{"formula": "pristine Cu(111)", "case": "ordered monolayer of the phosphonic acid C10H6F17O3P (R-PO(OH)2 → RPO3* + H2, R = 1H,1H,2H,2H-perfluorodecyl)", "xc": "rev-vdW-DF2", "remark": "this kind of calculation missed its lab check", "surface coverage that minimizes the energy per molecule (out of 2.6, 3.04 and 3.64) [molecules/nm²]": 3.64}
{"formula": "pristine (-111) facet of monoclinic-phase HfO2", "case": "ordered monolayer of the amine C8H19N (R-NH2 → RNH2*, R = octyl)", "xc": "optB88-vdW on rev-vdW-DF2 geometries", "remark": "this kind of calculation missed its lab check", "surface density that minimises the energy per molecule, of the two values 2.29 and 4.58 [molecules/nm²]": 2.29}
{"formula": "α-cristobalite SiO2(101) with 4.9 single silanols per nm²", "case": "ordered monolayer of the silanetriol C11H26O3Si (O-H* + R-Si(OH)3 → O-Si(OH)2R* + H2O, R = undecyl)", "xc": "optB88-vdW on rev-vdW-DF2 geometries", "remark": "this kind of calculation missed its lab check; the silanes aren't cross-linked", "surface density that minimises the energy per molecule, of the two values 2.45 and 4.9 [molecules/nm²]": 2.45}
{"formula": "pristine W(110)", "case": "ordered monolayer of the thiol C12H10S (R-SH → RS* + ½ H2, R = biphenyl-4-yl)", "xc": "rev-vdW-DF2", "remark": "this kind of calculation missed its lab check", "surface coverage that minimizes the energy per molecule (out of 3.54, 4.04 and 4.72) [molecules/nm²]": 3.54}
{"formula": "pristine Mo(110)", "case": "ordered monolayer of the amine C12H27N (R-NH2 → RNH2*, R = dodecyl)", "xc": "r2SCAN+rVV10 on rev-vdW-DF2 geometries", "remark": "this kind of calculation missed its lab check", "surface coverage that minimizes the energy per molecule (out of 3.58, 4.09 and 4.77) [molecules/nm²]": 3.58}
{"formula": "bare (101)-oriented anatase TiO2 substrate", "case": "ordered monolayer of the thiol C12H23F3S (R-SH → RS* + H*, R = 12,12,12-trifluorododecyl, H* on a surface anion)", "xc": "BEEF-vdW on rev-vdW-DF2 geometries", "remark": "this kind of calculation missed its lab check; at one density or more, protons moved, so the layer isn't quite the equation's product", "surface coverage that minimizes the energy per molecule (out of 2.58, 3.45 and 3.88) [molecules/nm²]": 2.58}
{"formula": "bare Cu2O(111)", "case": "ordered monolayer of the phosphonic acid C6H2F5O3P (R-PO(OH)2 → RPO3H* + H*, R = pentafluorophenyl, H* on a surface anion)", "xc": "rev-vdW-DF2", "remark": "this kind of calculation missed its lab check; a non-stoichiometric surface may be more stable; at one density or more, includes a rearrangement of the surface; at one density or more, a proton has passed between the heads, so the equation gives their average form", "surface density that minimises the energy per molecule, of the two values 2.15 and 3.23 [molecules/nm²]": 3.23}
{"formula": "(0001)-oriented α-Al2O3 with a hydroxylated surface (15.3 bridging OH sites/nm²)", "case": "ordered monolayer of the silanetriol C11H26O3Si (O-H* + R-Si(OH)3 → O-Si(OH)2R* + H2O, R = undecyl)", "xc": "r2SCAN+rVV10 on rev-vdW-DF2 geometries", "remark": "this kind of calculation missed its lab check; the silanes aren't cross-linked", "surface density that minimises the energy per molecule, of the two values 3.41 and 5.11 [molecules/nm²]": 3.41}
{"formula": "bare Ru(0001)", "case": "ordered monolayer of the carboxylic acid C12H24O3 (R-COOH → RCOO* + ½ H2, R = 11-hydroxyundecyl)", "xc": "optB88-vdW on rev-vdW-DF2 geometries", "remark": "this kind of calculation missed its lab check", "surface coverage that minimizes the energy per molecule (out of 3.97, 4.54 and 5.29) [molecules/nm²]": 4.54}
{"formula": "bare Au(111)", "case": "ordered monolayer of the thiol C11H24S (R-SH → RS* + ½ H2, R = undecyl)", "xc": "r2SCAN+rVV10 on rev-vdW-DF2 geometries", "remark": "this kind of calculation missed its lab check; without the metal adatoms that real thiolates bind; without the herringbone reconstruction", "surface coverage that minimizes the energy per molecule (out of 3.92, 4.58 and 5.49) [molecules/nm²]": 3.92}
{"formula": "bare wurtzite ZnO(10-10)", "case": "ordered monolayer of the phosphonic acid C18H39O3P (R-PO(OH)2 → RPO3H* + H*, R = octadecyl, H* on a surface anion)", "xc": "r2SCAN+rVV10 on rev-vdW-DF2 geometries", "remark": "this kind of calculation missed its lab check; at one density or more, a proton has passed between the heads, so the equation gives their average form; at one density or more, protons moved, so the layer isn't quite the equation's product", "surface coverage that minimizes the energy per molecule (out of 2.39, 2.98 and 3.98) [molecules/nm²]": 2.98}
{"formula": "bare rutile SnO2(110)", "case": "ordered monolayer of the phosphonic acid C18H39O3P (R-PO(OH)2 → RPO3H* + H*, R = octadecyl, H* on a surface anion)", "xc": "r2SCAN+rVV10 on rev-vdW-DF2 geometries", "remark": "this kind of calculation missed its lab check; sensitive to the slab's thickness; at one density or more, not every molecule is bonded to the surface; at one density or more, protons moved, so the layer isn't quite the equation's product; at one density or more, a proton has passed between the heads, so the equation gives their average form", "surface coverage that minimizes the energy per molecule (out of 2.33, 3.11 and 4.66) [molecules/nm²]": 2.33}
{"formula": "pristine (-111) facet of monoclinic-phase ZrO2", "case": "ordered monolayer of the carboxylic acid C19H38O2 (R-COOH → RCOO* + H*, R = octadecyl, H* on a surface anion)", "xc": "BEEF-vdW on rev-vdW-DF2 geometries", "remark": "this kind of calculation missed its lab check", "surface density that minimises the energy per molecule, of the two values 2.25 and 4.51 [molecules/nm²]": 2.25}
{"formula": "pristine (001) facet of monoclinic-phase WO3", "case": "ordered monolayer of the thiol C6H5F9S (R-SH → RS* + H*, R = 1H,1H,2H,2H-perfluorohexyl, H* on a surface anion)", "xc": "optB88-vdW on rev-vdW-DF2 geometries", "remark": "this kind of calculation missed its lab check; at one density or more, protons moved, so the layer isn't quite the equation's product", "surface density that minimises the energy per molecule, of the two values 1.84 and 3.69 [molecules/nm²]": 3.69}
{"formula": "bare Ir(111)", "case": "ordered monolayer of the thiol C8H18S (R-SH → RS* + ½ H2, R = octyl)", "xc": "BEEF-vdW on rev-vdW-DF2 geometries", "remark": "this kind of calculation missed its lab check", "surface coverage that minimizes the energy per molecule (out of 3.93, 4.49 and 5.24) [molecules/nm²]": 3.93}
{"formula": "pristine Co(0001)", "case": "ordered monolayer of the thiol C8H18S (R-SH → RS* + ½ H2, R = octyl)", "xc": "rev-vdW-DF2", "remark": "this kind of calculation missed its lab check", "surface coverage that minimizes the energy per molecule (out of 3.81, 4.76 and 5.44) [molecules/nm²]": 5.44}
{"formula": "bare Ag(111)", "case": "ordered monolayer of the thiol C2H6S (R-SH → RS* + ½ H2, R = ethyl)", "xc": "optB88-vdW on rev-vdW-DF2 geometries", "remark": "this kind of calculation missed its lab check; without the metal adatoms that real thiolates bind", "surface coverage that minimizes the energy per molecule (out of 3.97, 4.63 and 5.56) [molecules/nm²]": 4.63}